* aqueous-phase [Ga(HCO3)(OH)(H2O)4]+, octahedral, singlet, ligand bound by 1 O, protonated at O; ligand, in any protonation state: carbonate: B3LYP-D4/C-PCM with no outer waters highest harmonic wavenumber 3818 cm-1
* a-SiO2 slab with 4.1 surface OH per nm², reaction O-H* + Ru(EtCp)(dmpd) → O-Ru(EtCp)* + Hdmpd (Ru(EtCp)(dmpd) = (2,4-dimethylpentadienyl)(ethylcyclopentadienyl)ruthenium) at a full inhibitor layer of acetic acid (bound by AcOH + OH* → C2H3O2* + H2O; 3.4 per nm²), lateral cell area 1.45 nm², under 10 Pa of gas: transition-state theory on ωB97M-V//r2SCAN+rVV10 (remark: not checked against measurements; crowded by its periodic images; from a constrained structure, not a true saddle; one patch of a glass that a learned potential made; the slab has a lower form; with estimated vibrations) log10 of the net rate per site in s⁻¹, ignoring competing reactions (150 °C) -13.5, log10 of the net rate per site in s⁻¹, ignoring competing reactions (250 °C) -11.3, log10 of the net rate per site in s⁻¹, ignoring competing reactions (350 °C) -9.7
* clean ruthenium (0001) surface, reaction OctSH → C8H17S* + H* (by S-H scission; OctSH = 1-octanethiol), lateral cell area 1.57 nm², under 10 Pa of gas: transition-state theory on optB88-vdW//r2SCAN+rVV10 (remark: r2SCAN+rVV10 missed its lab check on sticking probabilities; an upper limit; crowded by its periodic images; no saddle was found) log10 of the net rate per site in s⁻¹, ignoring competing reactions (150 °C) 4.3, log10 of the net rate per site in s⁻¹, ignoring competing reactions (250 °C) 4.3, log10 of the net rate per site in s⁻¹, ignoring competing reactions (350 °C) 4.2, log10 of the net rate per site in s⁻¹, ignoring competing reactions (450 °C) 4.2
* Ge(OSiH3)(SiH3)2-SiH3 in an aqueous medium, pre-attack state, target bond denoted by the dash: ωB97M-V/SMD//B3LYP-D4 Ge-Si Wiberg bond order (bond to the leaving group) 0.96, intrinsic atomic orbital charge on the central Ge 0.31 e, intrinsic atomic orbital charge on the leaving Si 0.43 e, HOMO energy -9.372 eV, LUMO energy (may be a diffuse state) 0.672 eV
* 2H polytype of WSe2 (P63/mmc) with phosphorus replacing 6.25% of the selenium (2.0×10²¹ dopant atoms per cm³), bulk layered material, ordered neutral dopants, lattice constants fixed at pristine r2SCAN+rVV10 values, SOC neglected: LAK on r2SCAN+rVV10 geometries (remark: the same calculation in HSE06 missed its lab check) optical effective mass (undoped host with as many holes in rigid bands) 0.881 m_e, unscreened plasma energy (undoped host with as many holes in rigid bands) 1.78 eV
* one Ru atom on free-standing graphene with a single C vacancy whose 3 rim atoms are replaced by N: r2SCAN+rVV10 (remark: not checked against measurements) barrier to pass through the sheet from where it lands 3.18 eV
* amorphous Ga2O3, O atom (bonded to 3 Ga; 3.06 Å from the defect) at interstitial H (charge -1; as H on metal; nearest metals Ga at 1.5 Å, Ga at 1.9 Å, Ga at 2.9 Å, Ga at 3.2 Å and Ga at 3.3 Å): DFT-r2SCAN (remark: not checked against measurements; a learned potential made the glass; usually not the lowest form at this charge; without the cell's charged background, about 0.2 eV higher per unit of positive charge; with the core hole its sign may differ) initial-state O 1s binding-energy shift (relative to its element's mean in the defect-free film) 0.20 eV, initial-state O 1s binding-energy shift (relative to the same atom without the defect) 0.12 eV
* amorphous InGaZnO4 with an areal OH density of 6.9 groups/nm², reaction O-H* + WF6 → O-WF5* + HF (first ligand exchange), 1.16 nm² supercell: ωB97M-V//r2SCAN+rVV10 (remark: not checked against measurements; one patch of a glass that a learned potential made; other bonds change too) adsorption energy before reaction (negative if bound) -1.80 eV, reaction energy (from the separated reactants to the separated products) -0.91 eV, reaction energy (from the separated reactants to the adsorbed products, before desorption) -1.69 eV, desorption energy of the gaseous product 0.77 eV